Computed values

We ran the study of a defect in HSE06 (on r2SCAN+rVV10's structures) on aluminum on the beryllium site (Al_Be) in CaBeO₂ (P3₁21) and found that its dopant donor ionisation energy from the conduction-band edge calculated with HSE06 is 1.33 eV, its HSE06 defect acceptor level above the VBM is 5.61 eV and its ionisation energy of the defect's deepest level with respect to the nearer band edge (HSE06) is 1.33 eV.